Calculated properties

HSE06-D3(BJ)//r2SCAN+rVV10 with a CCSD(T) cluster correction predicts that the etch step (*Si)(*SiH)2SiH + HF(g) → (*SiH)2SiHF + *SiH (HF breaking the Si-Si back bond) on (110)-oriented silicon in which every top surface atom carries one H atom (lateral cell size: 1.25 nm²) (remark: not checked against measurements) has an E<sub>ads</sub> of the reactant (negative if bound) of -0.10 eV and an E(product) − E(separated reactants) of -0.56 eV.
ωB97M-V//r2SCAN+rVV10 gives the ligand transfer F* + Zn(CH3)2 → CH3* + ZnF(CH3), which hands CH3 to a top Si atom (originally bonded to 3 O and 1 F) on SiO<sub>2</sub>(101) (α-cristobalite) with 4.9 F nm⁻² (in-plane supercell area: 1.63 nm2) (remark: not checked against measurements) a reactant adsorption energy before reaction (negative means binding) of -0.36 eV, an E<sub>rxn</sub>, isolated reactants to isolated products of 0.23 eV, a ΔE<sub>rxn</sub> (separated reactants → adsorbed products, before desorption) of -0.25 eV and a product desorption energy of 0.48 eV.
HSE06-D3(BJ)//r2SCAN+rVV10 predicts that the reaction SiH4(g) + Cl* → SiH3* + HCl(g) (exchange with a surface group; the two bonds swap partners) at a surface Ge atom next to Ge on Cl-covered Si(001)-2×1 (2.36 nm² simulation cell) (remark: not checked against measurements) has a reactant adsorption energy (negative if bound) of -0.18 eV.